DFT results

With the free ion's multiplets, we obtain for AuHgYb in P$\bar{6}$2m a 300 K effective moment of the f-block ion in the free-ion limit of 0.00 μB.